* tetragonal Y<sub>2</sub>ZnGeN<sub>4</sub> (space group No. 121): M11 calculated VBM–CBM gap 7.03 eV
* tetragonal ordered Nb<sub>3</sub>Mo<sub>0.25</sub>W<sub>0.75</sub> (space group No. 139), -1% biaxial strain in the (001) plane: PBEsol+DMFT largest paramagnetic-state d-shell local moment at long times 0.131 μ_B, largest unscreened (instantaneous) d-shell local moment 1.762 μ_B, quasiparticle mass enhancement 1.089
* monoclinic PdCuAg<sub>2</sub>K<sub>2</sub>S<sub>4</sub> (space group No. 8): PBEsol (remark: doubtful: the cell's symmetry or starting geometry may have kept it from a lower structure) cell volume per atom 19.6 A^3/atom
* tetragonal AlCu<sub>2</sub> (space group No. 139), on the lattice of Ni2Al: LAK N(E) within ~0.2 eV of E<sub>F</sub> 0.222 states/eV per atom, ⟨v<sub>F</sub>⟩ 11.71 10⁵ m/s